Computed values

HSE06 gives CoK2O3 (space group #63) a HSE06 band gap of 2.30 eV.
r²SCAN gives CuZr2 (space group #12) a crystal density of 6.99 g cm⁻³, a formation energy ΔEcp relative to the most competing phases of 45 meV per atom, an energy of cohesion of 5.17 eV/atom and a D(EF) of 0.93 per eV per atom.
r²SCAN predicts that NiYC2 (space group #38) has a bulk modulus B of 166 GPa.
r²SCAN+U gives IrAlMn2O6 (space group #146) a highest magnetic moment on any atom of 3.93 μB, a μ0M of 0.90 T, an absolute value of the spin polarization at EF of 100 % and an energy of the lowest non-ferromagnetic order relative to the ferromagnetic state of 50 meV per magnetic atom.
r²SCAN gives CeRa2O4 (space group #139) a volume per atom of 19.9 Å^3/atom.
r²SCAN+U predicts that MnAu2F8 (space group P21/c) has a highest magnetic moment on any atom of 4.18 μB, a μ0M of 0.00 T and an energy of the lowest non-ferromagnetic order relative to the ferromagnetic state of -8 meV per magnetic atom.
r²SCAN+U+rVV10 gives TiCoI5 (space group #67) a ΔHf of -0.63 eV/atom.
r²SCAN+U gives Ca2Ni5O8 (space group C2/m) a highest magnetic moment on any atom of 1.69 μB, a μ0M of 0.29 T and an energy of the lowest non-ferromagnetic order relative to the ferromagnetic state of -41 meV per magnetic atom.
r²SCAN+rVV10 predicts that CsAgLaCl5 (space group Ima2) has a calculated bandgap energy of 3.74 eV.
r²SCAN gives YLiTe2 (space group #156) a volume per atom of 31.7 Å^3/atom.
r²SCAN+rVV10 predicts that HfTl2I6 (space group #128) has a net spin moment of 0.00 μB/atom.
r²SCAN predicts that Ti2Mg2Bi2O9 (space group #55) has a net spin moment of 0.00 μB/atom.
r²SCAN gives Al2EuSb2O7 (space group #155) a net spin moment of 0.58 μB/atom.
rev-vdW-DF2 predicts that HSi2O3Br (space group #1) has a volume per atom of 18.5 Å^3/atom.
r²SCAN+U+rVV10 gives MnThI6 (space group R-3) a net spin moment of 0.00 μB/atom.
r²SCAN predicts that KGa(CN2)2 (space group C2/m) has a crystal density of 2.93 g cm⁻³, a formation energy ΔEcp relative to the most competing phases of 105 meV per atom and an energy of cohesion of 5.01 eV/atom.
r²SCAN gives BiPbRb (space group #20) a volume per atom of 40.7 Å^3/atom.
r²SCAN gives double perovskite MoNiBa2O6 (space group #225) a crystal density of 6.69 g cm⁻³, a formation energy ΔEcp relative to the most competing phases of -24 meV per atom and an energy of cohesion of 5.66 eV/atom.
PBE predicts that Li9Si2 (space group #166) has a net spin moment of 0.00 μB/atom.
r²SCAN gives Ru5Li4Ge3 (space group #156) a crystal density of 8.14 g cm⁻³, a formation energy ΔEcp relative to the most competing phases of 105 meV per atom, an energy of cohesion of 4.29 eV/atom and a D(EF) of 0.55 per eV per atom.
r²SCAN predicts that Zn3Rh (space group #139) (NM calculation) has a modulus of rigidity of 49 GPa and a Young's modulus E of 132 GPa.
r²SCANh predicts that ZnCaOS (space group #160) has a ΔHf of -2.10 eV/atom.
r²SCAN gives Ag3Gd (space group #221) a bulk modulus B of 74 GPa.
PBEsol gives Ca3LaSb3 (space group R3c) a ΔHf of -1.13 eV/atom.
r²SCAN+rVV10 gives ordered Sc0.5Al0.5N (space group #156) a net spin moment of 0.00 μB/atom.
r²SCAN+U predicts that ilmenite-type TiCoO3 has a crystal density of 4.97 g cm⁻³ and a formation energy ΔEcp relative to the most competing phases of -1 meV per atom. When it is measured, the density is 5 g/cm³.
HSE06 gives Au3Cs3Sb2 (space group #67) a calculated bandgap energy of 1.60 eV.
r²SCAN predicts that Fe4Ti4H (space group #139) has a net spin moment of 0.30 μB/atom.
r²SCAN+U predicts that Ni7O8 (space group #123) has a crystal density of 6.33 g cm⁻³ and a D(EF) of 0.429 per eV per atom.
r²SCAN gives Mn3Si (space group #139) a bulk modulus B of 151 GPa.
r²SCAN gives Pt2Ca2Li (space group #71) a net spin moment of 0.00 μB/atom.
r²SCAN+U gives MnCa3SrO5 (space group #11) a highest magnetic moment on any atom of 4.29 μB, a μ0M of 0.00 T and an energy of the lowest non-ferromagnetic order relative to the ferromagnetic state of -6 meV per magnetic atom.